Calculated properties

Task: estimate the GGA-PBEsol result for Mg$_4$BaO$_5$ [C2/m, No. 12].
Answer: bulk elastic modulus 98 GPa

Task: estimate the PET-OMAD-S (machine-learned potential) result for V$_2$Ti$_4$CN$_5$ [P3m1, No. 156].
Answer: bulk elastic modulus 270 GPa

Q: What does GGA-PBEsol give for NbV$_3$ [P4/mmm, No. 123]?
A: The bulk elastic modulus is 187 GPa.

Task: estimate the GGA-PBEsol result for Al$_2$NP [P3m1, No. 156].
Answer: bulk elastic modulus 117 GPa

Q: What does PET-MAD-S 1.6 (machine-learned potential) give for OsRuAs4 [P2/m]?
A: The bulk elastic modulus is 153 GPa.

Task: estimate the HSE result for BaNi2Si2N [I4/mmm].
Answer: bulk elastic modulus 123 GPa

Q: What does GGA-PBEsol give for In$_3$Na$_3$SeS$_5$ [P31m, No. 157]?
A: The bulk elastic modulus is 48 GPa.

Q: What does SevenNet-0 (machine-learned potential) give for InLa$_3$Ag$_2$ [P4/mmm, No. 123]?
A: The bulk elastic modulus is 48 GPa.

Task: estimate the GGA-PBEsol result for defect chalcopyrite In$_2$HgSe$_4$.
Answer: bulk elastic modulus 29 GPa

Q: What does PET-OMAD-S (machine-learned potential) give for AgAuYMg [F-43m, No. 216]?
A: The bulk elastic modulus is 80 GPa.

Task: estimate the GGA-PBEsol result for W$_5$Ta$_3$ [Pmm2, No. 25].
Answer: bulk elastic modulus 274 GPa

Task: estimate the MACE-MPA-0 (machine-learned potential) result for GaNiPdBa [R3m, No. 160].
Answer: bulk elastic modulus 50 GPa

Task: estimate the SevenNet-l3i5 (machine-learned potential) result for In5N2PSb2 [Cm].
Answer: bulk elastic modulus 59 GPa

Task: estimate the r²SCAN result for Pb$_2$PtRhTi$_2$ [P-6m2, No. 187].
Answer: bulk elastic modulus 145 GPa

Q: What does MACE-MPA-0 (machine-learned potential) give for GaAg$_2$SrGe [I4mm, No. 107]?
A: The bulk elastic modulus is 55 GPa.

Task: estimate the PET-MAD-S 1.6 (machine-learned potential) result for Mg6ZnSe3Te4 [R3m].
Answer: bulk elastic modulus 42 GPa